Calculated properties

Calculations on Pb4Te3Se [Pm-3m] with PET-OMAD-S (machine-learned potential) yield a volume of 32.3 Å³ per atom.
With GGA-PBEsol, we obtain for the (10-10) facet of YSc$_{2}$N$_{3}$ [P-3m1, No. 164] (8.5 Å thick film) a surface energy of 3.14 J/m².
Calculations on molybdenum substituting for titanium in ordered Zr$_{0.2}$Ti$_{0.8}$N [I4/m, No. 87] (1 out of 16) with DFT-LDA (remark: doubtful: it includes the strain energy of another functional's geometry) yield a substitution energy of 3.10 eV.
Calculations on sulfur substituting for oxygen in O3-sodium chromite (1 out of 14) with GGA-PBE (remark: not the ground state) yield a theoretical widest gap near the Fermi level of 1.424 eV and a theoretical gap between filled and empty levels of 1.424 eV.
Calculations on YLuS$_{3}$ [R32, No. 155] with MACE-MPA-0 (machine-learned potential) yield an elastic constant C44 of 33.28 GPa, a highest zone-centre vibration of the computed cell of 317.7 cm⁻¹, a Poisson's ratio (Hill average) of 0.328, a longitudinal speed of sound in a polycrystal of 4.664 km/s, a transverse speed of sound in a polycrystal of 2.360 km/s and an elastic Debye temperature of 270.7 K.
Calculations on NbWS$_{2}$Se$_{2}$ [P-6m2, No. 187] with GFN1-xTB (tight binding) yield a density of states within about 0.4 eV of the Fermi level of 0.584 states/eV per atom, an elastic constant C11 of 68.85 GPa, an elastic constant C12 of 69.64 GPa, an elastic constant C13 of 21.68 GPa, an elastic constant C33 of 87.87 GPa and an elastic constant C44 of 7.78 GPa.
With B3LYP, we obtain for SnMoO$_{5}$ [Pmc2$_{1}$, No. 26] a theoretical band gap of 3.05 eV.
Calculations on an atomically thin sheet of Sb$_{2}$SeTe$_{2}$ [R3m, No. 160] (N = 2 layers) with r²SCAN+rVV10 (remark: doubtful) yield an ionization energy of 5.53 eV.
Calculations on a neutral missing hafnium atom (site 3 of 3) in Hf$_{5}$CN$_{4}$ [R-3m, No. 166] (30 atoms per supercell) with GGA-PBE yield a density of states within about 0.4 eV of the Fermi level of 0.240 states/eV per atom.
With MACE-MPA-0 (machine-learned potential), we obtain for a neutral Al vacancy in Zr10Al6O [P-31m] (34-atom cell, from the pure elements) a formation energy of 2.19 eV.
With PET-MAD-S 1.6 (machine-learned potential), we obtain for Hf6CN5 [C2/m] a volume of 11.8 Å³ per atom.
Calculations on an atomically thin sheet of alpha-germanium monoselenide [Pnma, No. 62] (number of layers: 1) with DFT-LDA yield a cleavage energy of 0.43 J/m².
Calculations on a neutral Cu vacancy in ThCu2H2 [P6/mmm] (30-atom cell) with DFT-LDA yield a density of states within about 0.4 eV of the Fermi level of 0.448 states/eV per atom.
Calculations on a sheet of Ni2P2Se5S with GGA-PBE (remark: not the ground state; doubtful) yield a work function of 5.00 eV.
With optB88-vdW, we obtain for the (11-20) facet of TiSiC$_{2}$ [P6$_{3}$mc, No. 186] (6.4 Å thick film) an electron affinity of 3.71 eV.
With GGA-PBEsol, we obtain for Si substituting for P (next to 4 Al) in InGaAl2P4 [P3m1] (6.25% Si) a lattice constant a of 3.921 Å, a lattice constant c of 13.03 Å, a mean distance from the doped site to its 4 nearest neighbours of 2.424 Å and a change in volume per atom of 0.694 %.
Calculations on the (11-20) facet of CdHgZnS$_{3}$ [P3m1, No. 156] (4.0 Å thick film) with GGA-PBEsol yield an ionization energy of 5.91 eV.
With MACE-MPA-0 (machine-learned potential), we obtain for Al2CS [R3m] a volume of 15.6 Å³ per atom.
With GGA-PBE, we obtain for a (11-20)-cut slab of CaPbTe$_{2}$ (thickness ≈ 9 Å, indexed as {110} in the underlying cubic cell, Se substituted for the outermost Te) an ionization energy of 4.55 eV.
Calculations on HfTiSe$_{2}$Te$_{2}$ [Pm, No. 6] with r²SCAN+rVV10 yield a density of states within about 0.2 eV of the Fermi level of 0.279 states/eV per atom.
With GGA-PBEsol, we obtain for Ge2SnN4 [Pm] (remark: doubtful) a hole mass (harmonic mean over directions) of 3.117 m_e.
Calculations on potassium substituting for sodium in NaTh$_{3}$ [Pm-3m, No. 221] (1 out of 8) with GGA-PBEsol (remark: doubtful) yield a substitution energy of 1.23 eV.
With PBE+D3(BJ), we obtain for neutral antisite selenium on the sulfur sublattice (site 1 of 3) in Mo$_{4}$S$_{3}$Se$_{3}$Te$_{2}$ [P3m1, No. 156] (36 atoms per supercell) a mean outward shift of the defect site's first shell of neighbours of 0.042 Å and a largest shift of a host atom of 0.044 Å.
With r²SCAN, we obtain for the (100) facet of CoCuGe$_{2}$ [Pmn2$_{1}$, No. 31] (3.5 Å thick film) a density of states within about 0.2 eV of the Fermi level of 0.862 states/eV per atom.